DFT results

1. monoclinic IrPtNi6Si8 (space group Pm, #6), under biaxial strain of -1.2% in the (001) plane: PET-OMat-S (machine-learned potential) energy relative to the unstrained structure 3.173 meV per atom, direction-averaged in-plane stress σip (positive for tension) -3.278 GPa
2. orthorhombic ordered Ba0.5Sr0.5TiO3 (space group Pmm2, #25), under uniaxial strain of +0.8% in the [001] direction: PET-MAD-S 1.6 (machine-learned potential) energy relative to the unstrained structure 0.443 meV per atom, uniaxial stress (+ tensile, − compressive) 1.435 GPa
3. tetragonal NbAs (space group I4_1md, #109), under uniaxial strain of +2.4% in the [001] direction: TPSS energy relative to the unstrained structure 4.704 meV per atom, uniaxial stress (+ tensile, − compressive) 3.552 GPa
4. Fe3CoNi8 (space group P2/m), +2.25% uniaxial strain along [001], other dimensions held: EAM (force field) energy relative to the unstrained structure 4.204 meV per atom, uniaxial stress (+ tensile, − compressive) 5.145 GPa
5. monoclinic InTe (space group C2/m, #12), under biaxial strain of -0.75% in the (001) plane: PBE+D3 (remark: doubtful: it relaxed to a cell whose proportions differ from the given one's by over 8%) energy relative to the unstrained structure 0.454 meV per atom, direction-averaged in-plane stress σip (positive for tension) -0.340 GPa
6. A-type Y2O3 (space group P-3m1, #164), (10-10) in-plane biaxial strain of +2%, no out-of-plane cell relaxation: PBEsol energy relative to the unstrained structure 9.656 meV per atom, direction-averaged in-plane stress σip (positive for tension) 5.874 GPa
7. WMoSSe3 (space group P3m1), -0.8% uniaxial strain along [11-20]: GFN1-xTB (tight binding) energy relative to the unstrained structure 0.584 meV per atom, uniaxial stress (+ tensile, − compressive) -1.263 GPa
8. orthorhombic W3GeSi5 (space group Fmm2, #42), -3% axial strain along [001] at fixed cross-section: MACE-MPA-0 (machine-learned potential) energy relative to the unstrained structure 25.50 meV per atom, uniaxial stress (+ tensile, − compressive) -20.50 GPa
9. cubic BaSrZrSnO6 (space group F-43m, #216), under biaxial strain of +2.4% in the (001) plane: PBEsol energy relative to the unstrained structure 15.87 meV per atom, direction-averaged in-plane stress σip (positive for tension) 7.321 GPa
10. tetragonal TiNbCu3 (space group I4mm, #107), +1.5% shear deformation between [110] and [001]: PET-OMat-S (machine-learned potential) energy relative to the unstrained structure 0.736 meV per atom, shearing stress (τ) 1.108 GPa
11. orthorhombic Fe2CoNi (space group Pmm2, #25), +2.4% shear deformation between [001] and [010]: SevenNet-0 (machine-learned potential) energy relative to the unstrained structure 0.428 meV per atom, shearing stress (τ) 0.503 GPa
12. cubic NaTaO3 (space group Pm-3m, #221), under uniaxial strain of -3% in the [001] direction: PBE energy relative to the unstrained structure 17.06 meV per atom, uniaxial stress (+ tensile, − compressive) -14.94 GPa
13. orthorhombic ordered Zr0.5Ti0.5O2 (space group Cmmm, #65), under biaxial strain of +1.6% in the (100) plane: PBE energy relative to the unstrained structure 8.463 meV per atom, direction-averaged in-plane stress σip (positive for tension) 7.248 GPa
14. monoclinic NaCu3Ru2S6 (space group C2/m, #12), +2.25% shear deformation between [100] and [010]: PET-OMat-S (machine-learned potential) energy relative to the unstrained structure -0.855 meV per atom, shearing stress (τ) 0.072 GPa
15. BiSbS3, two-dimensional structure, +1.5% in-plane uniaxial strain perpendicular to the shortest lattice vector, other dimensions fixed: PET-OMat-S (machine-learned potential) energy relative to the unstrained structure 1.227 meV per atom, uniaxial stress as force per unit width (positive for tension) 0.947 N/m
16. tetragonal K2PdCl4 (space group P4/mmm, #123), (001) in-plane biaxial strain of +1.5%, no out-of-plane cell relaxation: r2SCAN energy relative to the unstrained structure 0.984 meV per atom, direction-averaged in-plane stress σip (positive for tension) 0.533 GPa